Calculated properties

[r²SCAN+D3(BJ)] Sc3Pd2Zn3(10-10) surface (space group P-62m), 11.9 Å thick film: surface energy σ = 1.91 J m-2
[TM] Hf3S4Se2, two-dimensional crystal: valence band maximum below the vacuum level = 6.13 eV
[HSE06] WO2 (space group Fm-3m), (110) surface, 3.5 Å film: work function φ = 4.32 eV [experiment: WO2 (P21/c): work function 4.95 eV]
[HSE06] Cs2LiBiCl6 (space group Fm-3m), point defect As_Bi, 1 of 4 replaced: calculated width of the largest electronic gap close to E_F = 4.330 eV, calculated energy gap between occupied and unoccupied states = 4.330 eV
[LAK] Ti4Nb3C3N4 (space group I4mm), point defect P_N (next to 1 Nb and 5 Ti), 25% P-doped (remark: doubtful: the average over energy may be far from the value at the Fermi level itself, and can even change the other way): electronic density of states near the Fermi level (within about 0.4 eV) = 0.394 states/eV per atom
[r2SCAN] tetragonal platinum monosulfide, point defect N_S, biaxial ε_∥ = +1.5% on (001), doping level 1/16 (remark: doubtful: it includes the strain energy of another functional's geometry): substitution energy = 3.47 eV
[LDA] Ti5AlPb2(101) surface (space group I4/mcm), 11.6 Å thick film: electronic density of states near the Fermi level (within about 0.2 eV) = 1.351 states/eV per atom
[r²SCAN+SOC] Zr2TiGa2 (space group C2/m), point defect Ta_Ti, 1 of 7 replaced (remark: doubtful: it includes the strain energy of another functional's geometry): substitution energy = 0.52 eV
[r2SCAN] HfTiGe4 (space group C2/m), Ta substituting for Ti, 1 in 6: electronic density of states near the Fermi level (within about 0.4 eV) = 0.481 states/eV per atom
[r2SCAN] Hf2TiSiC4 (space group P3m1), vanadium-on-Ti substitution, 1 of 4 replaced: calculated width of the largest electronic gap close to E_F = 1.071 eV, calculated energy gap between occupied and unoccupied states = 0.000 eV
[PBEsol] MgCd2HgTe4(11-20) surface (space group P3m1), 9.2 Å thick film: valence band maximum below the vacuum level = 5.42 eV
[r2SCAN] HfGaAl2 (space group I4/mmm), neutral point defect Hf_Al, 36 atoms/cell: electronic density of states near the Fermi level (within about 0.4 eV) = 0.311 states/eV per atom
[r2SCAN] MnCr2TaO8, (010) film, about 10 Å thick (on the ordered crystal's own axes) (remark: not the ground state): net magnetic moment μ = 0.67 μ_B/atom
[r2SCAN] BaYCo4P4 (space group P4/mmm), neutral Y vacancy, 40-atom cell: electron spin polarization in an energy window around E_F = 20.52 %, net spin magnetic moment per cell = 8.346 μ_B, maximum atom-resolved spin moment = 0.654 μ_B
[LDA] Al6BP7 (space group R3m), neutral point defect V_P (site 4 of 7), 56 atoms/cell (remark: doubtful: the moment doesn't fit the electron count, so bands are partly filled on this k-mesh): net spin magnetic moment per cell = 0.556 μ_B, maximum atom-resolved spin moment = 0.032 μ_B
[LDA] W2Ir5Pt (space group Amm2), point defect Ag_Ir (site 2 of 3), 1 of 20 replaced (remark: doubtful: it includes the strain energy of another functional's geometry): substitution energy = 1.87 eV
[PBEsol] Mn3Fe3Co (space group R3m) (remark: not the ground state): lattice parameter along the a axis = 2.426 Å, c-axis lattice parameter = 41.74 Å, theoretical density = 9.163 g cm⁻³, mean NN distance = 2.419 Å, minimum interatomic distance = 2.403 Å
[r2SCAN] In5Al2N3As4 (space group R3m), Sn substituting for In (site 5 of 5), 1 in 15: lattice parameter along the a axis = 3.896 Å, c-axis lattice parameter = 67.29 Å, average distance from the dopant site to its nearest neighbor = 2.088 Å, ΔV_atom/V_atom = 0.640 %
[PBEsol] LaYAgCu (space group P4mm): single-crystal elastic constant C33 = 94.37 GPa, single-crystal elastic constant C44 = 26.44 GPa, Poisson's ratio from the Hill-averaged bulk and shear moduli = 0.351, longitudinal sound speed in the polycrystalline material = 3.649 km s⁻¹, transverse sound velocity v_t of the polycrystalline aggregate = 1.746 km s⁻¹, Debye temperature Θ_D from the average sound velocity = 205.6 K
[HSEsol] Zr6B2CS3 (space group P-1), neutral H interstitial, 36-atom cell: electronic density of states near the Fermi level (within about 0.4 eV) = 0.260 states/eV per atom
[optPBE-vdW] CaAg6Al6 (space group C2/m), neutral Al vacancy (site 2 of 2), 26-atom cell, from the pure elements (remark: doubtful: it includes the strain energy of another functional's geometry): E_f = 0.23 eV
[rVV10] Te2As2S (space group R-3m), sheet, 1 layer: EA = 4.28 eV
[LDA] Sc6AgTe2 (space group P-62m), neutral point defect Ag_Te, 27 atoms/cell: electronic density of states near the Fermi level (within about 0.4 eV) = 1.303 states/eV per atom
[HSE06] Pb7S3Se4 (space group C2/m), neutral point defect V_S (site 2 of 2), 28-atom cell, chemical potentials of the pure elements (remark: doubtful: it includes the strain energy of another functional's geometry): E_f = 2.27 eV
[r2SCAN] CoCrAs2 (space group Pmn21) (remark: doubtful: it includes the strain energy of another functional's geometry): ΔH_f = -0.24 eV per atom
[PET-OMAD-S+D3(BJ) (machine-learned potential)] HfSnS4 (space group C2/c): lowest ω_opt(Γ) (< 0 if imaginary) = 55.21 cm⁻¹
[r2SCAN] Hf2Nb3C5 (space group C2/m), point defect Mo_Nb (site 1 of 2), 1 of 9 replaced: substitution energy = 1.39 eV
[HSE06] Ti3Mo3Al2 (space group R32), neutral point defect C_i, 32 atoms/cell: electronic density of states near the Fermi level (within about 0.4 eV) = 0.681 states/eV per atom
[r2SCAN] Ba3Os2RuRh3P6 (space group F222): electronic density of states near the Fermi level (within about 0.4 eV) = 0.355 states/eV per atom, E_mix (ref. BaRuRhP2 and BaOsRhP2, both I-4m2) = -1.791 meV/atom
[optPBE-vdW] Na2ZnCuF6 (space group Amm2): electronic density of states near the Fermi level (within about 0.4 eV) = 0.227 states/eV per atom, electron spin polarization in an energy window around E_F = -93.59 %, maximum atom-resolved spin moment = 0.728 μ_B
[PET-OMAD-S (machine-learned potential)] CuAgAl12 (space group C2/m): transverse sound velocity v_t of the polycrystalline aggregate = 3.153 km s⁻¹, Debye temperature Θ_D from the average sound velocity = 418.5 K
[HSE06] AuCu3Zn4 (space group P4/mmm), neutral point defect Cu_Au, 32 atoms/cell: electronic density of states near the Fermi level (within about 0.4 eV) = 0.212 states/eV per atom